Simulation summary

formula, space group, theory, volume [Å³/atom]
triclinic W14Na5O44, P-1, r²SCAN, 14
monoclinic AsO2F, C2/m, r²SCAN, 13